r²SCAN+rVV10 gives MgInN2 (I-42d) a formation energy from the elements of -0.08 eV per atom. r²SCAN+rVV10 gives Ti5NbSb2 (P-4m2) a formation energy from the elements of -0.45 eV per atom. PBE0 gives K₂Cr₃Hf₄Si₃O₂₄ (C2) a formation energy from the elements of -2.58 eV per atom. optB86b-vdW gives Sb₂Te₅ (R3̄m) a formation energy from the elements of -0.01 eV per atom. r²SCAN+rVV10 gives SbS₂ (P2₁/c) a formation energy from the elements of -0.20 eV per atom. DFT-r2SCAN predicts that nickel digermanide (Fm3̄m) has a formation energy from the elements of -0.11 eV per atom. DFT-r2SCAN gives Ba₃PdSi (R3) a formation energy from the elements of -0.44 eV per atom. r²SCAN+rVV10 predicts that Li2BeSnTe4 (Pc) has a formation energy from the elements of -0.62 eV per atom. DFT-r2SCAN predicts that Sc₃IrC₄ (Immm) has a formation energy from the elements of -0.62 eV per atom. DFT-r2SCAN predicts that ErWB4 (P6/mmm) has a formation energy from the elements of -0.54 eV per atom. r²SCAN+rVV10 gives La₃As₂Se (Immm) a formation energy from the elements of -2.04 eV per atom. DFT-r2SCAN predicts that Nb3Mo3AlSi (R3) has a formation energy from the elements of -0.35 eV per atom.